According to PBEsol, AgAu2Pb (Cmc21) (-1.5% biaxial strain in the (100) plane) has an avg. in-plane stress (+ = tension) of -0.153 GPa.

At the r2SCAN+rVV10 level, trigonal TiPtS<sub>2</sub>Se<sub>2</sub> (P-3m1, #164) (-0.75% (11-20) biaxial strain) shows an atomic volume of 20.6 Å³ per atom.

According to HSE06, Nb5Cd (Cmmm) has a K<sub>0</sub> of 153 GPa.

According to PBEsol, orthorhombic AgSbS<sub>2</sub> (Pnma, #62) has a hole effective mass (harmonic mean over directions) of 1.669 m_0.

At the HSE06 level, rhombohedral LiTiSe<sub>2</sub> (lithium titanium selenide) (R-3m, #166) (with the lattice vectors of LiCrSe<sub>2</sub>) shows a calculated bandgap energy of 0.00 eV.

At the HSE06+D3 level, orthorhombic C<sub>3</sub>H<sub>3</sub>BrO<sub>2</sub> (Cmc2<sub>1</sub>, #36) (P = 2 GPa) shows a calculated minimum direct band gap of 4.080 eV and a 50th-percentile optical transition energy of 10.45 eV.

According to HSE06, cubic Pt<sub>2</sub>Au intermetallic (Fd-3m, #227) has an atomic volume of 16.9 Å³ per atom.

According to PBEsol, monoclinic Cs<sub>2</sub>CoSeSF (Cm, #8) (remark: doubtful: it relaxed to a cell whose proportions differ from the given one's by over 8%) has a formation enthalpy of -1.25 eV atom⁻¹.